Within PBEsol on r²SCAN geometries, In-for-Ti substitution in amorphous Ru<sub>50</sub>Ti<sub>50</sub> (site-averaged) (remark: not checked against measurements; a learned potential made the glass; only 1 site gave a value; sites were chosen for an easy hop of the host's atom) is found to have a dopant–vacancy pair binding energy, adjacent Ti vacancy, positive if attractive of 0.04 eV and an E<sub>m</sub> into a neighbouring V_Ti of 1.15 eV. Hf<sub>Al</sub>-Zr<sub>Al</sub> in corundum (Al<sub>2</sub>O<sub>3</sub>) (charge -1, spin 1/2, about C1 symmetry, nucleus: Zr with 6 O at 2.08 to 2.23 Å, part of the defect and with the most spin) was studied in HSE06 (remark: hardly checked against measurements for such a metal; much of the isotropic part may be the PAW potential's error; the isotropic part is numerically unsure by about 3 MHz; the orbital term is left out, and may be large; the isotropic part lacks core polarization), where its zirconium-91 principal hyperfine coupling (smallest in magnitude) equals 5.41 MHz, its intermediate-magnitude principal value of the ⁹¹Zr hyperfine tensor equals 24.8 MHz and its largest-magnitude principal value of the ⁹¹Zr hyperfine tensor equals 52.4 MHz. Within r²SCAN with a full core hole, an O atom (neighbours Ga at 1.81 Å (which has 4 O), Zn at 1.92 Å (4 O), Ga at 1.95 Å (5 O)) in amorphous Ga-Zn oxide (Ga:Zn = 1:1) (defect-free, quenched sample 4, 1 eV broadening, energy scale calibrated to ZnO's measured peak) (remark: such values missed their lab check; a learned potential made the glass) is found to have an oxygen K-edge XAS onset (0.25 Mb cross-section threshold) of 532.59 eV, a center of gravity of the O K-edge absorption from 528 to 548 eV of 539.03 eV, an O K-edge XAS peak position (1st of 5 peaks) of 535.1 eV, an energy of the 2nd of 5 maxima in the oxygen K-edge X-ray absorption spectrum of 536.8 eV, an O K-edge photoabsorption peak location (no. 3 of 5) of 539.2 eV and an O K-edge NEXAFS peak position (4th of 5) of 544.8 eV. Within RPBE//rev-vdW-DF2, the step Ir(CH<sub>2</sub>CHCH<sub>2</sub>)(CO)<sub>3</sub>* + O* → Ir(CH<sub>2</sub>CHCH)(CO)<sub>3</sub>* + OH* on Ir(111) with a preadsorbed O coverage of 7.4 nm⁻² (cell cross-section 1.61 nm^2) (remark: a ligand is bound by another atom than usual; an adsorbed state may be short-lived; the barrier may be far too high, as the path may not begin at the reactant's lowest pose) is found to have a reaction barrier referenced to the separately adsorbed reactants of 1.83 eV. A Ti atom (in C6H18N3Ti; bonded to 3 N, and to 2 Ni of the surface) of the adsorbed product of the step Ti(NMe2)4 → Ti(NMe2)3* + NMe2* on clean (111) surface of nickel (1.20 nm⁻² coverage) was studied in RPBE ΔSCF on r²SCAN+rVV10 geometries (remark: its lab check passed, but had no case like this; its calibration, in a metal, may not carry over; the product may have lower forms; less sure for a transition metal in a compound), where its Ti 2p3/2 BE (vs. E<sub>F</sub>, one-point calibration to experiment) equals 454.84 eV. Within transition-state theory on RPBE//r²SCAN+rVV10, the etch step (*N)2(*NH)SiF + HF(g) → (*N)2SiF2···*NH2 (HF adding across the Si-N back bond (to *NH)) on a-Si<sub>3</sub>N<sub>4</sub> (4.3 F nm⁻², 4.3 NH nm⁻²) (Si site, starting neighbours F 1.59 Å, N 1.69 Å, N 1.80 Å, N 1.84 Å, 1.16 nm² surface cell) (remark: r2SCAN+rVV10 missed its lab check on barriers; its edge-sharing tetrahedra may be unusually reactive; one patch of a glass that a learned potential made; one site of one small amorphous model; the surface is metastable, as it has a lower form) is found to have a log base 10 of the number of barrier crossings per second per open site from the gas at 25 °C and 1 Torr of -24.4, a log base 10 of the number of barrier crossings per second per open site from the gas at 250 °C and 1 Torr of -12.9, a log base 10 of the number of barrier crossings per second per open site from the gas at 600 °C and 1 Torr of -6.7, a log10 of the rate constant in s⁻¹ for reaction from the adsorbed state at 25 °C of -18.1 and a log10 of the rate constant in s⁻¹ for reaction from the adsorbed state at 250 °C of -5.2. Within LAK with a full core hole on r²SCAN geometries, the mean spectrum of 8 random O atoms in amorphous oxide with a metal composition of In:Ga:Zn = 1:3:6 (defect-free quenched configuration #5, spectral broadening 1 eV, measured ZnO peak used as the energy calibration standard) (remark: not checked against measurements; a learned potential made the glass) is found to have a X-ray absorption cross section at the single peak of the oxygen K edge of 0.96 Mb. An O atom (bonded to 2 In and 1 Ga at 1.82 to 2.33 Å) in amorphous In-Ga-Zn oxide (In:Ga:Zn = 3:1:1) (defect-free, quenched sample 5) was studied in r²SCAN with semicore states (remark: such values missed their lab check; a learned potential made the glass), where its ¹⁷O quadrupolar coupling constant C_Q equals 5.23 MHz. Within harmonic transition-state theory on r²SCAN+rVV10//rev-vdW-DF2, the reaction CH3CH(CH3)OH* → CH3C(CH3)OH* + H* on Ru(0001) precovered with 1.3 cod per nm² (1.59 nm² cell, cod: 1,5-cyclooctadiene) (remark: the same calculation in rev-vdW-DF2 missed its lab check on clean surfaces' barriers; may be too fast, as any rise to the separated fragments isn't counted) is found to have a log10 of the rate constant of the forward reaction in s⁻¹ at 200 °C of 5.2, a log10 of the rate constant of the forward reaction in s⁻¹ at 300 °C of 6.5 and a log10 of the rate constant of the forward reaction in s⁻¹ at 400 °C of 7.4. Within rev-vdW-DF2, the reaction C2* → 2 C* on Mo/Si-terminated tetragonal MoSi2(110) (remark: this method missed its lab check; a much lower path may exist) is found to have an E<sub>TS</sub> − E<sub>IS</sub>, with the adsorbed reactant as initial state of 2.20 eV. Within HSE06 on r²SCAN geometries, an In atom (neighbours O at 2.05, 2.07, 2.14, 2.16 and 2.20 Å; nearest metal Zn at 3.04 Å; 5.11 Å from the defect) at an O vacancy with one H 2.5 Å away (charge 0; as H on metal; the missing O was bonded to 1 Ga and 2 Zn; the metals nearest to the vacant site are Ga at 1.7 Å, Zn at 1.8 Å, Zn at 2.2 Å, Ga at 3.5 Å and Zn at 3.6 Å) in InGaZnO<sub>4</sub> (amorphous, low density, 5.24 g/cm³) (remark: not checked against measurements; a learned potential made the glass; this method's Ga and In couplings were 30 to 70% too small in two measured radicals; the isotropic part lacks core polarization; this form is never the stable one in HSE06) is found to have an isotropic hyperfine constant A<sub>iso</sub> of ¹¹⁵In of 42.9 MHz, a principal hyperfine parameter A<sub>ii</sub> of ¹¹⁵In (smallest in magnitude) of 39.9 MHz, a ¹¹⁵In hyperfine coupling tensor principal component (intermediate in magnitude) of 40.6 MHz and a ¹¹⁵In hyperfine interaction along the principal axis of strongest coupling of 48.2 MHz. Within r²SCAN, polar orthorhombic (Pca21) ZrO2 with Ga on 6.25% of the cation sites and compensating vacancies on 1.56% of the O sites ((001) film at 0% biaxial strain, one quasi-random Zr30Ga2O63 cell, lowest unconstrained path found for polarization reversal in 32 formula units) (remark: not checked against measurements) is found to have an activation barrier for ferroelectric switching of 20.4 meV per formula unit. the short-circuited ZrN(111)/wz-ZnO(0001)/ZrN(111) heterostructure with each electrode terminated by its N plane (monodomain film of 8 cation layers, rocksalt ZrN electrodes strained to the film lattice, sharp interfaces, layer index increasing along P) was studied in r²SCAN+rVV10 (remark: not checked against measurements), where its out-of-plane polar displacement of cations relative to anions in cation layer 1 equals 0.55 angstrom, its out-of-plane polar displacement of cations relative to anions in cation layer 2 equals 0.58 angstrom, its out-of-plane polar displacement of cations relative to anions in cation layer 3 equals 0.59 angstrom, its out-of-plane polar displacement of cations relative to anions in cation layer 4 equals 0.59 angstrom, its out-of-plane polar displacement of cations relative to anions in cation layer 5 equals 0.59 angstrom and its out-of-plane polar displacement of cations relative to anions in cation layer 6 equals 0.59 angstrom. gaseous NbCl5(OMe2) (name: pentachloro(dimethyl ether)niobium) was studied in ωB97M-V//ωB97X-D3(BJ) (remark: not checked against measurements), where its vertical ionization energy equals 10.57 eV, its adiabatic ionization energy equals 9.55 eV, its vertical electron affinity equals 2.73 eV, its electron affinity E(optimized neutral) − E(optimized anion) equals 3.16 eV and its negative-ion vertical detachment energy equals 3.40 eV. Within PBEsol on HSE06 geometries, Zr<sub>Al</sub>-V<sub>Al</sub> in AlN (charge -1, spin 1/2, about C1 symmetry, nucleus: Al with 4 N at 1.87 to 1.89 Å, 1.87 Å from the atom with the most spin) (remark: the sign means little, as η is near 1) is found to have a ²⁷Al quadrupolar coupling constant of -3.55 MHz. the gas-phase dissociative electron attachment e⁻ + NbO(OH)(OiPr)2 → NbO(OiPr)2 + OH⁻ was studied in r²SCAN-D4//ωB97X-D3(BJ) (remark: not checked against measurements), where its thermodynamic energy threshold E<sub>thr</sub> at 0 K equals 3.46 eV.